Computed values

When the gas-phase reaction cyclo[C(CH3)(SiH3)CHCHCHCH] → MeCp + SiH3 is calculated with rev-vdW-DF2//PBE0-D3(BJ), the reaction enthalpy at 298 K is 259.4 kJ/mol.
When gaseous Ir(CH2CHCH2)(CO)3 (p = 10 Pa, p(N₂) = 100 Pa) is calculated with unimolecular rate theory on r2SCAN-D4//PBE0-D3(BJ) (remark: the same calculation in ωB97M-V missed its lab check on main-group rates), the log10 of an upper bound on the total one-step unimolecular decomposition rate in s⁻¹ (100 °C) is 3.6, the log10 of an upper bound on the total one-step unimolecular decomposition rate in s⁻¹ (200 °C) is 5.3, the log10 of an upper bound on the total one-step unimolecular decomposition rate in s⁻¹ (300 °C) is 6.1 and the log10 of an upper bound on the total one-step unimolecular decomposition rate in s⁻¹ (400 °C) is 6.5.